First-principles data

A hydroxyl's O at interstitial H (charge +1) in amorphous InGaZnO₄ generated with a cooling rate of 3 K/ps was studied in r2SCAN with half a core hole (remark: such values missed their lab check; a learned potential made the glass; most sites include a lasting rearrangement of the glass), where its 15-site average of the O K-shell photoabsorption threshold E_th (0.25 Mb crossing, 1 eV smearing, calibrated to the experimental ZnO peak position) equals 533.41 eV, its photon energy at which the O K-edge absorption cross-section rises to 0.25 Mb (lowest of 15 sites, 1 eV broadening, calibrated on the experimental ZnO peak) equals 532.64 eV, its maximum O K-edge absorption onset over 15 sites (cross-section threshold 0.25 Mb, 1 eV broadening, calibrated to the measured ZnO peak) equals 534.13 eV, its 1σ scatter of the O K-edge XAS onset over 15 sites equals 0.40 eV, its mean O K-edge centroid energy for 15 sites (528–548 eV window, 1 eV broadening, calibrated against the experimental ZnO peak) equals 540.04 eV and its O K-edge XANES centroid energy (min. of 15 sites, range 528–548 eV, broadening 1 eV, calibrated to the expt. ZnO peak) equals 539.64 eV.